First-principles data

[PET-OMAD-S (machine-learned potential)] cubic MgY3C in Pm-3m: formation energy per atom = -0.26 eV/atom
[LDA] trigonal CdPbTeO6 in P312: formation energy per atom = -1.30 eV/atom
[PET-OMAD-S (machine-learned potential)] trigonal AlSc4InN6 in P3m1: formation energy per atom = -1.55 eV/atom
[HSE06] monoclinic TlCu3SeS in C2/m: formation energy per atom = -0.32 eV/atom